DFT results

Q: What does r²SCAN give for the (100) surface of ScRhTe (F-43m) (ending in half a plane of Rh over ScTe, from the bulk band edges)?
A: The electron affinity χ is 2.87 eV.

Q: What does DD-RSH-CAM give for Se_Br in PbIBr (Pnma)?
A: The charge-state transition level (3+/+) referenced to the VBM is 0.87 eV, the charge-state transition level (3+/+) under the CBM is 2.75 eV, the charge-state transition level (+/-) referenced to the VBM is 1.20 eV and the charge-state transition level (+/-) under the CBM is 2.42 eV.

Q: What does r2SCAN with HSE06 band edges give for v_O in double perovskite NaCa₂IO₆ (Wyckoff 4e, x = 0.18, y = 0.17, z = 0.45, equilibrated with the competing phases the compound would decompose into) (remark: further charges may be stable)?
A: The formation energy for E_F in the middle of the band gap is 1.96 eV.

Q: What does r2SCAN with HSE06 band edges give for v_Ti in Ti₂Pd₂AlSb (I4̄2d) (remark: further charges may be stable)?
A: The ZPL of the conduction-band-to-defect transition (initial charge state 0) is 0.46 eV, the d_FC (electron capture, initial charge state 0) is 0.05 eV, the peak emission energy E_em for electron capture at charge 0 (if radiative) is 0.41 eV and the spectral width of the emission at T = 300 K (e⁻ capture, initial q = 0) is 0.13 eV.

Q: What does HSE give for the (100) surface of BiMnO(AsO4) (P-1) (ending in BiO over O, from the bulk band edges)?
A: The IP is 5.61 eV.

Q: What does r2SCAN with HSE06 band edges give for rutile SnO₂?
A: The p-type doping limit above the VBM is 0.58 eV and the n-type doping limit below the CBM is -2.52 eV.

Q: What does HSE give for Al on Zr's site in monoclinic ZrO2 (P21/c)?
A: The charge-state transition level (0/-) referenced to the VBM is 0.91 eV and the charge-state transition level (0/-) under the CBM is 4.30 eV.

Task: estimate the HSE result for the (110) Cu₂AlBSe₄ surface (I4̄) (top layer CuBSe₂, then Se, from the bulk band edges).
Answer: electron affinity χ 3.16 eV

Task: estimate the r²SCAN result for the (110) MnCoAl₂ surface (P4/mmm) (top layer half a plane of Al, then MnCo).
Answer: tensile surface stress τ averaged over in-plane directions 3.6 N/m

Q: What does r²SCAN give for the (210) Co₂Ge surface (Pnma) (top layer CoGe, then Co)?
A: The electron work function is 4.72 eV.

Task: estimate the r²SCAN result for an isolated Al solute atom in FePd₂Se₂ (Ibam) (remark: it replaces Se).
Answer: enthalpy of solution at saturation 1.15 eV and solute relaxation volume -1.2 Å³ per solute atom

Experimentally, In4Sn3O12 (rhombohedral, fluorite-related, R-3) has a density of 7.3 g/cm³ (theoretical (X-ray) density).
Task: estimate the r²SCAN result for In4Sn3O12 (P1).
Answer: energy above hull (E_hull) 40 meV per atom, cohesive energy 4.63 eV atom⁻¹, mass density 7.24 g/cm³ and formation enthalpy with spin-orbit coupling -1.814 eV atom⁻¹